With DFT-PBEsol, we obtain for GaAl2Sb3 in Cc a cell volume per atom of 29 Å3/atom.